We ran DFT (PBEsol) on rock-salt tantalum carbide (+1% equibiaxial strain in (001), other strain components zero) and found that its average distance from each atom to its closest neighbor is 2.220 Å, its shortest Ta–neighbor distance in the first coordination shell is 2.220 Å and its longest Ta–X distance (X = first-shell neighbor) is 2.242 Å.

We ran DFT (r2SCAN) on NaPCO in R3m (remark: doubtful) and found that its average distance from each atom to its closest neighbor is 1.648 Å, its length of lattice vector a is 4.162 Å, its lattice parameter c is 16.19 Å and its avg. 1NN shell distance (P site) is 1.579 Å.

We ran DFT (r2SCAN) on HfRuTi2N4 in P4mm (on the lattice of HfZrTi2N4) and found that its average distance from each atom to its closest neighbor is 2.112 Å and its mean distance between the ruthenium site and the 6 closest atoms is 2.217 Å.

We ran DFT (PBEsol) on LiGa in No. 227 ((001) biaxial strain, ε = -3%) (remark: doubtful) and found that its average distance from each atom to its closest neighbor is 2.641 Å, its shortest Ga–neighbor distance in the first coordination shell is 2.641 Å and its longest Ga–X distance (X = first-shell neighbor) is 2.641 Å.

When GaF3 in R-3c (on the lattice of AlF3) is calculated with DFT (PBEsol), the average distance from each atom to its closest neighbor is 1.889 Å and the mean distance between the gallium site and the 6 closest atoms is 1.889 Å.

When Rb in Im-3m (+1.6% biaxial strain in the (001) plane, other dimensions held) is calculated with DFT (PBEsol), the average distance from each atom to its closest neighbor is 4.878 Å, the shortest Rb–neighbor distance in the first coordination shell is 4.878 Å and the longest Rb–X distance (X = first-shell neighbor) is 4.878 Å.

When Ta2VN3 in No. 187 (lattice parameters set to Ta2NbN3 values) is calculated with DFT (PBEsol), the average distance from each atom to its closest neighbor is 2.203 Å and the mean distance between the vanadium site and the 6 closest atoms is 2.161 Å.

We ran DFT (PBEsol) on TaNbCN in No. 156 (lattice parameters set to TaMoCN values) and found that its average distance from each atom to its closest neighbor is 2.199 Å and its mean distance between the niobium site and the 6 closest atoms is 2.221 Å.

When NbP2 (niobium diphosphide) in No. 12 (lattice parameters set to NbAs2 values) is calculated with DFT (PBEsol), the average distance from each atom to its closest neighbor is 2.549 Å and the avg. 1NN shell distance (P site) is 2.754 Å.

When CaGaSiH in No. 156 ((0001) biaxial strain, ε = +1.5%) is calculated with DFT (PBEsol) (remark: doubtful), the average distance from each atom to its closest neighbor is 2.081 Å and the strain component in the direction normal to (0001) is -1.000 %.

When YAu in Pm-3m (on the lattice of YRh) is calculated with DFT (PBEsol), the average distance from each atom to its closest neighbor is 2.930 Å and the mean distance between the gold site and the 8 closest atoms is 2.930 Å.

When alpha-titanium in No. 194 (-3.6% equibiaxial strain in (0001), other strain components zero) is calculated with DFT (PBEsol), the average distance from each atom to its closest neighbor is 2.798 Å, the shortest Ti–neighbor distance in the first coordination shell is 2.798 Å and the longest Ti–X distance (X = first-shell neighbor) is 2.805 Å.

When B2NP in P3m1 (+5.4% shear strain between [11-20] and [1-100]) is calculated with DFT (PBEsol), the average distance from each atom to its closest neighbor is 1.669 Å, the shortest B–neighbor distance in the first coordination shell is 1.589 Å and the longest B–X distance (X = first-shell neighbor) is 1.815 Å.

When NbMoSiC in No. 187 (lattice parameters set to NbMoAlC values) is calculated with DFT (PBEsol), the average distance from each atom to its closest neighbor is 2.306 Å and the mean distance between the silicon site and the 12 closest atoms is 2.912 Å.

We ran DFT (PBEsol) on Ni3Sn2S2 in No. 166 (lattice parameters set to Rh3Sn2S2 values) and found that its average distance from each atom to its closest neighbor is 2.345 Å and its mean distance between the nickel site and the 2 closest atoms is 2.171 Å.

When GaScN2 in No. 160 (lattice parameters set to GaAlN2 values) is calculated with DFT (PBEsol), the average distance from each atom to its closest neighbor is 1.886 Å and the mean distance between the scandium site and the 4 closest atoms is 1.962 Å.

We ran DFT (PBEsol) on SrGaSiH in No. 156 ((0001) biaxial strain, ε = +1.2%) (remark: doubtful) and found that its average distance from each atom to its closest neighbor is 2.109 Å, its shortest H–neighbor distance in the first coordination shell is 1.753 Å and its longest H–X distance (X = first-shell neighbor) is 1.753 Å.

We ran DFT (r2SCAN) on hexagonal lanthanum oxysulfide in No. 164 (+2.4% equibiaxial strain in (0001), other strain components zero) and found that its average distance from each atom to its closest neighbor is 2.531 Å, its shortest La–neighbor distance in the first coordination shell is 2.388 Å and its longest La–X distance (X = first-shell neighbor) is 2.480 Å.

We ran DFT (PBEsol) on CsCl (cesium chloride) in No. 225 (lattice parameters set to RbCl values) and found that its average distance from each atom to its closest neighbor is 3.272 Å and its mean distance between the cesium site and the 6 closest atoms is 3.272 Å.

We ran DFT (PBEsol) on AlCu3 in Pmmm (on the lattice of NiCu3) and found that its average distance from each atom to its closest neighbor is 2.484 Å and its mean distance between the aluminum site and the 12 closest atoms is 2.504 Å.

When Li2RhAl in F-43m (on the lattice of Li2AgAl) is calculated with DFT (PBEsol), the average distance from each atom to its closest neighbor is 2.696 Å and the mean distance between the rhodium site and the 8 closest atoms is 2.696 Å.

When T2-MgAl2C2 in No. 164 (+2% [11-20] uniaxial strain, lateral dimensions fixed) is calculated with DFT (PBEsol), the average distance from each atom to its closest neighbor is 2.110 Å, the shortest Mg–neighbor distance in the first coordination shell is 2.488 Å and the longest Mg–X distance (X = first-shell neighbor) is 2.829 Å.

We ran DFT (PBEsol) on fluorite-type lanthanum dihydride in No. 225 (+3% equibiaxial strain in (001), other strain components zero) and found that its average distance from each atom to its closest neighbor is 2.472 Å, its shortest La–neighbor distance in the first coordination shell is 2.472 Å and its longest La–X distance (X = first-shell neighbor) is 2.472 Å.

We ran DFT (PBEsol) on SrGaSnH in No. 156 (lattice parameters set to BaGaSnH values) and found that its average distance from each atom to its closest neighbor is 2.211 Å and its mean distance between the strontium site and the 3 closest atoms is 2.638 Å.